Calculated properties

With r²SCAN, we obtain for the (11-21) surface plane of In₃Ni₂Sc₃ (No. 189) (no spin) a surface energy of 1.2 J/m². Calculations on the (111) surface plane of L12 GeNi₃ (No. 221) with r²SCAN yield a surface energy of 1.8 J/m². Calculations on the (11-1) surface plane of CaCuN₅Ta₂Zn (No. 9) with r²SCAN (remark: may be polar) yield a surface energy of 1.4 J/m². With r²SCAN, we obtain for the (103) surface of alpha-MoSi2 (I4/mmm) a surface energy of 2.4 J/m².